## O-site Cl dopant in low-density a-InGaZnO4 (5.24 g/cc), charge +1, as a chloride ion, with Cl bonded to Zn at 2.36 Å, In at 2.56 Å, Zn at 2.68 Å
r²SCAN results
remark: a learned potential made the glass
highest harmonic vibrational frequency of the defect atoms (host fixed): 252 cm⁻¹
Bader charge on that Cl atom: -0.66 e